Calculated properties

Compound, Space group, Method, Magnetization M [μ_B/atom]
Mg2O(SO4), "C2/m, no. 12", DFT (r2SCAN), 0.00